Computed values

tetragonal ZrO₂ in P42/nmc with Ca at 3.12% of the cation sites, compensating O vacancies at 1.56% and non-compensating O vacancies at 3.12% of the O sites, fully relaxed Zr₃₁CaO₆₁ supercell, one special quasi-random structure
functional: r2SCAN+rVV10
mean BEC of Ca: 2.54 e
mean BEC of Zr: 5.32 e
mean BEC of O: -2.75 e

Hf₀.₅Zr₀.₅O₂ (polar orthorhombic Pca2₁) doped with Ca on 3.12% of the cation sublattice and charge-balanced by vacancies on 1.56% of O sites, (111) film, -2% epitaxial strain, one Zr₁₆Hf₁₅CaO₆₃ SQS supercell
functional: r2SCAN+rVV10
mean BEC of Ca: 2.57 e
mean BEC of Hf: 5.22 e
mean BEC of Zr: 5.31 e
mean BEC of O: -2.63 e

tetragonal (P42/nmc) ZrO2 with Ca on 3.12% of the cation sites and Mo on 3.12% of the cation sites, stress-free, one quasi-random Zr30CaMoO64 cell
functional: r2SCAN+rVV10
mean BEC of Ca: 2.53 e
mean BEC of Zr: 5.46 e
mean BEC of Mo: 5.74 e
mean BEC of O: -2.69 e

polar orthorhombic (Pca21) HfO2 with Ca on 3.12% of the cation sites and compensating vacancies on 1.56% of the O sites, stress-free, one quasi-random Hf31CaO63 cell
functional: r2SCAN+rVV10
mean BEC of Ca: 2.55 e
mean BEC of Hf: 5.17 e
mean BEC of O: -2.58 e

HfO₂ (polar orthorhombic Pca2₁) doped with Ca on 6.25% of the cation sublattice and charge-balanced by vacancies on 3.12% of O sites, (111) film, +2% epitaxial strain, one Hf₃₀Ca₂O₆₂ SQS supercell
functional: r2SCAN+rVV10
mean BEC of Ca: 2.53 e
mean BEC of Hf: 5.14 e
mean BEC of O: -2.57 e

wurtzite-structure Al₀.₆₇Sc₀.₃₃N containing 8.33 at.% calcium and 8.33 at.% hafnium relative to total cations, fully relaxed Al₂₄Sc₁₆Hf₄Ca₄N₄₈ supercell, one special quasi-random structure
functional: r2SCAN+rVV10
mean in-plane Born effective charge of Ca (plane normal to c): 2.15 e
average Born effective charge of Ca along the c axis: 2.22 e
mean in-plane Born effective charge of N (plane normal to c): -2.83 e
average Born effective charge of N along the c axis: -3.03 e

Hf₀.₅Zr₀.₅O₂ (polar orthorhombic Pca2₁) doped with Ca on 3.12% of the cation sublattice and charge-balanced by vacancies on 1.56% of O sites, fully relaxed Zr₁₆Hf₁₅CaO₆₃ supercell, one special quasi-random structure
functional: r2SCAN+rVV10
mean BEC of Ca: 2.54 e
mean BEC of Hf: 5.22 e
mean BEC of Zr: 5.30 e
mean BEC of O: -2.63 e